DFT results

Q: What does r²SCAN give for Ta at the Mo(001)/TiN(001) coincidence interface (solute replacing Mo, d = 2.9 Å from the interface plane, solute density 1/0.79 nm⁻², coincidence cell 8:9, twist 45°, ε(TiN) = -0.7%, -0.7%) (remark: not checked against measurements; an idealized interface, with no sites tried inside the TiN)?
A: The E_seg relative to a substitutional site in bulk Mo (negative if bound) is 0.20 eV.

Q: What does HSE06-D3//r²SCAN+rVV10 give for SiCl4 adsorbed on chlorinated α-Al2O3(0001), with 5.1 terminal Cl and 5.1 bridging OH per nm² (molecular adsorbate, areal density 0.73 nm⁻²) (remark: not checked against measurements)?
A: The adsorption energy, negative when adsorption is favourable is -0.32 eV.

Q: What does transition-state theory on optB88-vdW//r²SCAN+rVV10 give for the reaction Hf(NMe2)4 → C8H23HfN4* + H* (by C-H scission; Hf(NMe2)4 = tetrakis(dimethylamido)hafnium) at a full inhibitor layer of methanethiol (bound by MeSH → CH3S* + ½ H2; 8.1 per nm²), less one molecule per cell, on bare W(110) (1.48 nm² cell, gas at 10 Pa) (remark: not checked against measurements; a product has no bond to the surface, and might desorb; an unconfirmed saddle; the reference layer relaxed to a lower form; with estimated vibrations)?
A: The log10(k_−1/s⁻¹) for the reverse step at 250 °C is -5.2.

Task: estimate the rev-vdW-DF2 result for the dissociation step Al(CH3CH(CH2)CH3)F_ads → Al(CH3CH(CH2)CH3)_ads + F_ads at the Al/Ni-terminated (110) face of NiAl (remark: this method puts whole depositions too far uphill).
Answer: reaction energy with each species adsorbed separately 0.79 eV

Task: estimate the harmonic transition-state theory on RPBE//rev-vdW-DF2 result for the reaction Ru(tmm)(CO)3* + O* → Ru(CH2C(CH)CH2)(CO)3* + OH* on Ru(0001) (tmm: trimethylenemethane).
Answer: 200 °C forward rate constant per site at unit coverages, log10(k/s⁻¹) -3.6, 300 °C forward rate constant per site at unit coverages, log10(k/s⁻¹) -0.8 and 400 °C forward rate constant per site at unit coverages, log10(k/s⁻¹) 1.3

Q: What does PBEsol ΔSCF on r²SCAN+rVV10 geometries give for a C atom (bonded to 2 H, O and C; C-O 1.44 Å, C-C 1.51 Å; one of 3 alike) of intact adsorbed Si(OEt)4 on clean (100) surface of silicon with p(2×2) ordering of buckled dimers (θ = 0.85 nm⁻²) (remark: its lab check passed, but had no case like this; at best metastable, as a reacted form is lower)?
A: The C 1s BE (vs. E_vac of the adsorbate-free surface, one-point calibration to experiment) is 292.04 eV.

Task: estimate the PBE0-D3(BJ)//ωB97X-D3(BJ) result for the gas-phase dissociation Cu(nacnac)(PH3) → Cu(nacnac) + PH3 (nacnac: N,N'-dimethyl-2,4-pentanediiminato) (remark: not checked against measurements).
Answer: ΔE_diss(0 K) 1.15 eV

Task: estimate the ωB97M-V//ωB97X-D3(BJ) result for the gas-phase protolysis Pt(MeCp)(CH3)3 + N2H4 → Pt(NH2NH)(CH3)3 + MeCpH (MeCpH: 1-methylcyclopentadiene) (remark: this method missed its lab check on transition metals' reaction enthalpies).
Answer: ΔH of reaction at 298 K 142.2 kJ/mol, reaction free energy ΔG at 100 °C and 1 bar 136.0 kJ/mol, reaction free energy ΔG at 200 °C and 1 bar 133.7 kJ/mol, reaction free energy ΔG at 300 °C and 1 bar 131.2 kJ/mol and reaction free energy ΔG at 400 °C and 1 bar 128.6 kJ/mol

Q: What does HSE06 give for the V(Ti) defect in rutile titanium dioxide (charge -1, spin 1/2, about C1 symmetry, nucleus: Ti with 6 O at 1.80 to 2.24 Å, 2.24 Å from the atom with the most spin) (remark: this charge is never the stable one; the state is in doubt)?
A: The principal value of A(⁴⁷Ti) with the smallest magnitude is -0.42 MHz, the ⁴⁷Ti hyperfine matrix eigenvalue with the second-largest absolute value is 0.88 MHz, the principal titanium-47 hyperfine parameter of greatest magnitude is 0.98 MHz and the core-polarization (CP) term of the ⁴⁷Ti contact hyperfine interaction is -0.07 MHz.

Task: estimate the PBE0-D3(BJ)/SMD//B3LYP-D4 result for the aqueous cleavage of the Ge-Si bond of Ge(OH)3-SiH3 (a cluster model of SiGe) by F⁻ (3 further explicit waters, etchant at 1 mol/L, associative path) (remark: this method missed its lab check; ωB97M-V's barriers for Ge and SiGe are far above those from measured etch rates).
Answer: overall free-energy barrier ΔG‡ (25 °C, largest climb from the reactants or any earlier minimum) 138.1 kJ/mol and decadic logarithm of the Eyring–Polanyi rate per bond in s⁻¹ at 25 °C with etchant at 1 mol dm⁻³ -11.4

Q: What does LAK on r²SCAN geometries give for a Zn atom (bonded to 4 O; to 3 O without the defect; 2.39 Å from the defect) at interstitial H (charge +1; as a hydroxyl; nearest metals Zn at 2.4 Å, In at 2.4 Å, Zn at 2.6 Å, Ga at 2.7 Å and Zn at 2.9 Å) in amorphous In-Ga-Zn oxide (In:Ga:Zn = 2:2:1) (remark: such values missed their lab check; a learned potential made the glass)?
A: The ⁶⁷Zn quadrupolar coupling constant C_Q is 23.4 MHz.

Q: What does HSE06 give for Ag substitutional at the Sn site of freestanding single-layer SnO (remark: such sites, shapes and spins missed their lab check)?
A: The net magnetic moment from spin at q = -2 is 1 μB, the nearest-neighbour Ag–Sn distance in charge state -2 is 2.96 Å and the Bader (QTAIM) charge of the Ag atom, q = -2 is 0.20 e.

Task: estimate the r²SCAN+rVV10 on rescaled rev-vdW-DF2 geometries result for S in place of one Ta atom 1.3 Å below the Al-terminated Al3Ta(110) surface (S relaxes off the site) (remark: the same calculation in rev-vdW-DF2 missed its lab check on pure metals; metastable, as the impurity lies over 1 eV lower away from the site).
Answer: formation energy of substitutional S on the Ta site relative to H2S(g) − H2(g) and Ta(s) 2.10 eV and solute segregation energy (zero at the corresponding site 4.0 Å deep, negative where this site is more stable) 0.23 eV

Task: estimate the PBEsol result for strontium-doped ZrO2, monoclinic P21/c polymorph, 3.12% cation-site substitution, 1.56% of O sites vacant as compensation (epitaxially strained to the (111) plane of the polar phase at +3% biaxial strain, in its own lowest-energy orientation, single Zr31SrO63 SQS) (remark: not checked against measurements).
Answer: energy difference from the polar Pca2_1 film, E − E_film(Pca2_1) -44.4 meV per formula unit

Task: estimate the PBE0-D3(BJ)//ωB97X-D3(BJ) result for electron-impact ion-pair formation from gas-phase SnOBr giving SnBr⁺ and O⁻ (remark: not checked against measurements).
Answer: thermodynamic energy threshold E_thr at 0 K 9.08 eV

Task: estimate the PBE0-D3(BJ)//ωB97X-D3(BJ) result for gaseous ZrF4(thf) (name: tetrafluoro(tetrahydrofuran)zirconium) (remark: not checked against measurements).
Answer: VIE 10.88 eV and adiabatic ionization potential (cation consists of loosely bound fragments) 9.69 eV